DFT results

r2SCAN gives an In atom (bonded to 6 O; 2.75 Å from the defect) at interstitial H (charge +1; as a hydroxyl; nearest metals Zn at 2.6 Å, Ga at 2.6 Å, Zn at 2.7 Å, In at 2.8 Å and In at 3.2 Å) in a-InGaZnO4 (cooling rate 3 K/ps) (remark: such values missed their lab check, which had only other elements; a learned potential made the glass; includes a lasting rearrangement of the glass) a QCC C_Q for In-115 of 208 MHz and a η (EFG) of 0.30.